Sc2Zr2Ir3 in R-3m
functional: r2SCAN
absorptive part of the interband relative permittivity at 3 eV: 13
absorptive part of the interband relative permittivity at 5 eV: 14

TaPt6Cu5 in Cmmm
functional: r2SCAN
absorptive part of the interband relative permittivity at 0.5 eV: 79
absorptive part of the interband relative permittivity at 0.75 eV: 45
absorptive part of the interband relative permittivity at 1 eV: 40
absorptive part of the interband relative permittivity at 1.25 eV: 31
absorptive part of the interband relative permittivity at 1.5 eV: 30
absorptive part of the interband relative permittivity at 2 eV: 25

Mg4In4Sn5 in I4/m
functional: r2SCAN
absorptive part of the interband relative permittivity at 0.5 eV: 220
absorptive part of the interband relative permittivity at 0.75 eV: 132
absorptive part of the interband relative permittivity at 1 eV: 79
absorptive part of the interband relative permittivity at 1.25 eV: 55
absorptive part of the interband relative permittivity at 1.5 eV: 38
absorptive part of the interband relative permittivity at 2 eV: 21

LaPtAu in Imm2
functional: r2SCAN
absorptive part of the interband relative permittivity at 0.5 eV: 71
absorptive part of the interband relative permittivity at 0.75 eV: 38
absorptive part of the interband relative permittivity at 1 eV: 22
absorptive part of the interband relative permittivity at 1.25 eV: 16
absorptive part of the interband relative permittivity at 1.5 eV: 14
absorptive part of the interband relative permittivity at 2 eV: 12

LaMgNi8B2 in P6/mmm
functional: r2SCAN
absorptive part of the interband relative permittivity at 0.5 eV: 69
absorptive part of the interband relative permittivity at 0.75 eV: 59
absorptive part of the interband relative permittivity at 1 eV: 51
absorptive part of the interband relative permittivity at 1.25 eV: 40
absorptive part of the interband relative permittivity at 1.5 eV: 31
absorptive part of the interband relative permittivity at 2 eV: 24

BaAu6Si2 in P4/mmm
functional: r2SCAN
absorptive part of the interband relative permittivity at 0.5 eV: 32
absorptive part of the interband relative permittivity at 0.75 eV: 25
absorptive part of the interband relative permittivity at 1 eV: 19
absorptive part of the interband relative permittivity at 1.25 eV: 12
absorptive part of the interband relative permittivity at 1.5 eV: 11
absorptive part of the interband relative permittivity at 2 eV: 13

ZrZn2Ge2 in Cmcm
functional: r2SCAN
absorptive part of the interband relative permittivity at 3 eV: 21
absorptive part of the interband relative permittivity at 5 eV: 10

Zn7Ga4Al in P-3m1
functional: r2SCAN
absorptive part of the interband relative permittivity at 0.5 eV: 116
absorptive part of the interband relative permittivity at 0.75 eV: 70
absorptive part of the interband relative permittivity at 1 eV: 66
absorptive part of the interband relative permittivity at 1.25 eV: 36
absorptive part of the interband relative permittivity at 1.5 eV: 27
absorptive part of the interband relative permittivity at 2 eV: 21

NbW3Te6Se2 in Pmm2
functional: r2SCAN+rVV10
absorptive part of the interband relative permittivity at 3 eV: 11
absorptive part of the interband relative permittivity at 5 eV: 13

Ca4CuIn in C2/c
functional: r2SCAN
absorptive part of the interband relative permittivity at 3 eV: 3.2
absorptive part of the interband relative permittivity at 5 eV: 3.4

NbPd3Se4 in P-43m
functional: r2SCAN+rVV10
absorptive part of the interband relative permittivity at 0.5 eV: 35
absorptive part of the interband relative permittivity at 0.75 eV: 13
absorptive part of the interband relative permittivity at 1 eV: 5.7
absorptive part of the interband relative permittivity at 1.25 eV: 6.8
absorptive part of the interband relative permittivity at 1.5 eV: 14
absorptive part of the interband relative permittivity at 2 eV: 3.6

La3Ag6In5 in Immm
functional: r2SCAN
absorptive part of the interband relative permittivity at 3 eV: 8.7
absorptive part of the interband relative permittivity at 5 eV: 7.0

Mn2Ni3As in R-3m
functional: r2SCAN
absorptive part of the interband relative permittivity at 3 eV: 14
absorptive part of the interband relative permittivity at 5 eV: 6.8

HfTi2Al in Cmcm
functional: r2SCAN
absorptive part of the interband relative permittivity at 3 eV: 16
absorptive part of the interband relative permittivity at 5 eV: 7.4

Ca3AgAl3Sn2 in P-62m
functional: r2SCAN
absorptive part of the interband relative permittivity at 0.5 eV: 8.6
absorptive part of the interband relative permittivity at 0.75 eV: 14
absorptive part of the interband relative permittivity at 1 eV: 52
absorptive part of the interband relative permittivity at 1.25 eV: 41
absorptive part of the interband relative permittivity at 1.5 eV: 28
absorptive part of the interband relative permittivity at 2 eV: 29

Hf3Pd2Si3 in Cmcm
functional: r2SCAN
absorptive part of the interband relative permittivity at 3 eV: 14
absorptive part of the interband relative permittivity at 5 eV: 9.7

ordered Mg0.5Zn0.5Cu in P4/mmm
functional: r2SCAN
absorptive part of the interband relative permittivity at 0.5 eV: 14
absorptive part of the interband relative permittivity at 0.75 eV: 19
absorptive part of the interband relative permittivity at 1 eV: 9.6
absorptive part of the interband relative permittivity at 1.25 eV: 6.0
absorptive part of the interband relative permittivity at 1.5 eV: 4.7
absorptive part of the interband relative permittivity at 2 eV: 5.0

KHgIn3 in I4mm
functional: r2SCAN
absorptive part of the interband relative permittivity at 3 eV: 12
absorptive part of the interband relative permittivity at 5 eV: 3.0

BaCu3Ga in Imma
functional: r2SCAN
absorptive part of the interband relative permittivity at 3 eV: 7.5
absorptive part of the interband relative permittivity at 5 eV: 5.3

RbYCuSe3 in P2_1/m
functional: r2SCAN+rVV10
absorptive part of the interband relative permittivity at 3 eV: 2.0
absorptive part of the interband relative permittivity at 5 eV: 3.7

SrNbO3 in Cmcm
functional: r2SCAN
absorptive part of the interband relative permittivity at 3 eV: 1.7
absorptive part of the interband relative permittivity at 5 eV: 4.1

NiIr2Zn3 in Cmmm
functional: r2SCAN
absorptive part of the interband relative permittivity at 3 eV: 12
absorptive part of the interband relative permittivity at 5 eV: 6.2

Ca3TaNb3N8 in R-3m
functional: r2SCAN
absorptive part of the interband relative permittivity at 0.5 eV: 7.2
absorptive part of the interband relative permittivity at 0.75 eV: 3.9
absorptive part of the interband relative permittivity at 1 eV: 4.4
absorptive part of the interband relative permittivity at 1.25 eV: 0.72
absorptive part of the interband relative permittivity at 1.5 eV: 0.24
absorptive part of the interband relative permittivity at 2 eV: 1.4

LaCu5Au7 in Imm2
functional: r2SCAN
absorptive part of the interband relative permittivity at 3 eV: 11
absorptive part of the interband relative permittivity at 5 eV: 5.2

Mg5Pd in P-62m
functional: r2SCAN
absorptive part of the interband relative permittivity at 3 eV: 6.5
absorptive part of the interband relative permittivity at 5 eV: 2.6

SrTl in Pm-3m
functional: r2SCAN
absorptive part of the interband relative permittivity at 3 eV: 4.5
absorptive part of the interband relative permittivity at 5 eV: 4.7

Nb2Pd3Pt4 in C2/m
functional: r2SCAN
absorptive part of the interband relative permittivity at 0.5 eV: 71
absorptive part of the interband relative permittivity at 0.75 eV: 45
absorptive part of the interband relative permittivity at 1 eV: 36
absorptive part of the interband relative permittivity at 1.25 eV: 37
absorptive part of the interband relative permittivity at 1.5 eV: 34
absorptive part of the interband relative permittivity at 2 eV: 30

Ho2ReB6 in Pbam
functional: r2SCAN
absorptive part of the interband relative permittivity at 3 eV: 13
absorptive part of the interband relative permittivity at 5 eV: 10

Mn4AlGeC2 in P-6m2
functional: r2SCAN
absorptive part of the interband relative permittivity at 3 eV: 16
absorptive part of the interband relative permittivity at 5 eV: 13

Ni4RhPt5 in P4/mmm
functional: r2SCAN
absorptive part of the interband relative permittivity at 0.5 eV: 87
absorptive part of the interband relative permittivity at 0.75 eV: 56
absorptive part of the interband relative permittivity at 1 eV: 44
absorptive part of the interband relative permittivity at 1.25 eV: 37
absorptive part of the interband relative permittivity at 1.5 eV: 34
absorptive part of the interband relative permittivity at 2 eV: 22

MgPd5Au2 in I4/mmm
functional: r2SCAN
absorptive part of the interband relative permittivity at 3 eV: 11
absorptive part of the interband relative permittivity at 5 eV: 5.0

Mg6Pd2In in Immm
functional: r2SCAN
absorptive part of the interband relative permittivity at 3 eV: 6.0
absorptive part of the interband relative permittivity at 5 eV: 2.7